DFT results

Formula	Case	Theory	Remark	Result
amorphous In-Ga-Zn-O (In:Ga:Zn = 3:1:2)	In atom (bonded to 5 O; to 6 O without the defect; 2.45 Å from the defect) at an O vacancy holding two H (charge +2; as one H on metal and a hydroxyl; the missing O was bonded to 2 In and 1 Ga; nearest metals Ga at 1.8 Å, In at 2.2 Å, In at 2.4 Å, Ga at 3.4 Å and Zn at 3.5 Å)	LAK on r2SCAN geometries	such values missed their lab check, which had only other elements; a learned potential made the glass	quadrupole coupling C_Q of ¹¹⁵In -209 MHz
(O$_2$)_i in a-InGaZnO$_4$ (270 K/ps quench)	next to a void, where at charge 0 it settles as molecular O$_2$ in the triplet state, both O atoms lacking bonds to metal cations	HSE06	a learned potential made the glass; not checked against measurements, and a related check on crystals missed; one site in one model; includes a lasting rearrangement of the glass	transition level below conduction band (0/-2) 0.50 eV; transition level below conduction band (0/-1) 0.60 eV; transition level below conduction band (-1/-2) 0.40 eV